Calculated properties

According to r2SCAN, Alᵢ in Zr₄C₃N (R3̄m) has a binding energy of one added Al atom of -6.24 eV, a voltage for one added Al atom of -2.08 V, a volume that one added Al atom takes up of 17.9 Å³ and a change of the cell's net moment with one Al atom added of 0.00 μB.